Simulation summary

Ag₂TiCl₆ [R3̄] / r2SCAN+D3(BJ) / hole effective mass (harmonic mean over directions) 1.978 m_e / modulus of rigidity (Hill average) 8.51 GPa / Hill Young's modulus E_H 23.11 GPa / elastic stiffness coefficient c11 38.81 GPa / elastic stiffness coefficient c12 25.37 GPa
CuNCO [Cm], [010] axis strained uniaxially by +1.2% / DFT-HSE06 (remark: doubtful) / hole effective mass (harmonic mean over directions) 3.043 m_e
K₂MgI₄ [Cmmm] / DFT-PBEsol / hole effective mass (harmonic mean over directions) 0.878 m_e / modulus of rigidity (Hill average) 6.11 GPa / Hill Young's modulus E_H 15.38 GPa / Voigt-Reuss-Hill Poisson ratio ν_VRH 0.258 / polycrystalline P-wave velocity 2.413 km s⁻¹
α-PbO2-type stannic oxide [Pbcn], under biaxial strain of -3% in the (100) plane / SCAN / hole effective mass (harmonic mean over directions) 1.455 m_e / median of the optical transition energies 9.901 eV / energy relative to the unstrained structure 16.46 meV atom⁻¹ / mean in-plane stress (negative in compression) -7.474 GPa
Cu₂HgSiS₂TeSe [P1], under biaxial strain of -1.5% in the (001) plane / DFT-r2SCAN (remark: doubtful) / hole effective mass (harmonic mean over directions) 0.276 m_e
xenon [Fm3̄m] / r2SCAN+D3(BJ) / hole effective mass (harmonic mean over directions) 1.514 m_e
Ba₂SnZr₃O₉ [P4/mmm] / DFT-PBEsol (remark: doubtful) / hole effective mass (harmonic mean over directions) 1.680 m_e
CuTeBiSe [R3m] / DFT-r2SCAN / hole effective mass (harmonic mean over directions) 0.325 m_e
Lu₃IrO₆ [R3̄], cell parameters taken from Sc₃IrO₆ / DFT-PBEsol (remark: doubtful) / hole effective mass (harmonic mean over directions) 1.855 m_e
LiLa₂FeO₆ [R3̄], [0001] axis strained uniaxially by -1.5% / HISS (remark: not the ground state) / hole effective mass (harmonic mean over directions) 1.371 m_e / maximum atom-resolved spin moment 2.811 μ_B
CdTlN₃O₆ [R3] / SCAN (remark: doubtful) / hole effective mass (harmonic mean over directions) 1.505 m_e
C₆H₅N₃OS [P2₁], P = 6 GPa / rVV10 (remark: doubtful) / hole effective mass (harmonic mean over directions) 3.971 m_e
InAlPAs [P3m1], [11̄00] axis strained uniaxially by +1.5% / MGGAC / hole effective mass (harmonic mean over directions) 0.326 m_e
In2AlTeSe2 [Cm], -1% biaxial strain in the (001) plane / r2SCAN+D3(BJ) / hole effective mass (harmonic mean over directions) 0.323 m_e / energy relative to the unstrained structure 1.721 meV atom⁻¹ / mean in-plane stress (negative in compression) -0.907 GPa
In₂Al₄As₅Sb [P3m1], cell parameters taken from In₂Al₄P₅Sb / DFT-PBEsol / hole effective mass (harmonic mean over directions) 0.226 m_e
C22H10Cl4N2 [P-1], at 4 GPa / SOGGA (remark: doubtful) / hole effective mass (harmonic mean over directions) 1.404 m_e
Ba₃ZnP₂O [P4/mmm], P = 3 GPa / HLE17 / hole effective mass (harmonic mean over directions) 0.484 m_e
C₂₂Br₁₄ [C2/m] / rVV10 (remark: doubtful) / hole effective mass (harmonic mean over directions) 2.973 m_e
Na2CN2 [C2/m] / DFT (LDA) / hole effective mass (harmonic mean over directions) 2.721 m_e
C₆H₄ClN₃ [P1̄], P = 1 GPa / r2SCAN+D3(BJ) (remark: doubtful) / hole effective mass (harmonic mean over directions) 4.138 m_e
KLaTi₂O₆ [Amm2] / BLYP (remark: doubtful) / hole effective mass (harmonic mean over directions) 1.238 m_e
MoH3F3 [R3m], at 4 GPa / rMS-RPBEl / hole effective mass (harmonic mean over directions) 1.531 m_e
K₂CdGeSe₃S [P2] / DFT-PBEsol (remark: doubtful) / hole effective mass (harmonic mean over directions) 0.907 m_e
Sr3HfMn2O9 [P-3m1] / DFT-PBEsol (remark: doubtful) / hole effective mass (harmonic mean over directions) 2.864 m_e